| crystal | symmetry | case | theory | remark | result |
|---|---|---|---|---|---|
| Si adatom on the terminating Si layer of C11b-phase MoSi2(001) | - | ideal cut, lowest-energy termination | RPBE | the same calculation in r2SCAN missed its lab check on pure metals' adatoms; this ideal face wouldn't be stable in equilibrium | saddle-point energy for migration relative to the initial site 0.73 eV |
| Ti3SiC2 | P63/mmc | migration of the Nb interstitial | RPBE on r2SCAN geometries | not checked against measurements; a lower, disordered structure isn't counted | activation energy for migration within the (001) plane 0.32 eV; solution energy at the highest saddle point, relative to bulk Nb 2.79 eV; energy cost of the true interstitial over the most stable form, where it replaces a host atom on its site 0.04 eV; diffusion barrier between interstitial sites, excluding paths that rest on a host atom's site 0.88 eV |
| TiSi2 | Cmcm | migration of the Sn interstitial, axes a < c < b | RPBE on r2SCAN geometries | not checked against measurements | migration energy along [001] 2.02 eV; activation energy for migration within the (010) plane 2.02 eV; migration barrier in all three dimensions 2.97 eV; solution energy at the highest saddle point, relative to bulk Sn 7.66 eV |
| HfN | Fm-3m | K diffusion by exchange with a vacancy, on Hf's site, paired with a vacancy of Hf | PBEsol on r2SCAN geometries | not checked against measurements; activation energies built on it missed their lab check | migration barrier in all three dimensions 4.53 eV; peak energy of the highest impurity–vacancy exchange step, measured from the most strongly bound impurity–vacancy pair 2.87 eV |